{"compound": "orthorhombic magnesium mercury beryllium sulfide (MgHg2Be2S5)", "space_group": "Imm2", "method": "DFT-PBEsol", "formation energy per atom [eV per atom]": -0.7}
{"compound": "cubic intermetallic PtPd6Cu", "space_group": "Fm-3m", "method": "SevenNet-l3i5 (machine-learned potential)", "bulk modulus B_0 [GPa]": 168}
{"compound": "tetragonal ordered Sc0.5Al0.5N", "space_group": "P-4m2", "method": "DFT-r2SCAN", "theoretical bandgap [eV]": 2.5}
{"compound": "rhombohedral ScZn2SbS6", "space_group": "R3", "method": "r2SCAN+rVV10", "V/N [A^3/atom]": 20}
{"compound": "monoclinic HgSb2Te2Cl2", "space_group": "C2/m", "method": "DFT-PBEsol", "remark": "without LO-TO splitting", "highest-frequency Γ mode without LO–TO splitting [cm⁻¹]": 172}
{"compound": "Zr2B", "space_group": "R3m", "method": "DFT-r2SCAN", "length of lattice vector a [angstrom]": 3.209, "c [angstrom]": 34.51, "D_calc [g cm⁻³]": 6.258, "⟨d_NN⟩ [angstrom]": 2.506}
{"compound": "rhombohedral HfOHI", "space_group": "R-3m", "method": "MACE-MPA-0+D3(BJ) (machine-learned potential)", "lowest zone-centre optic mode frequency (negative when imaginary) [cm⁻¹]": 47.47}
{"compound": "rhombohedral ordered Sr0.5Ca0.5Br", "space_group": "R-3m", "method": "DFT-r2SCAN", "electronic DOS in a window of about ±0.2 eV centered on the Fermi energy [states/eV per atom]": 0.569, "mean magnitude of the group velocity on the Fermi surface [10⁵ m/s]": 3.142}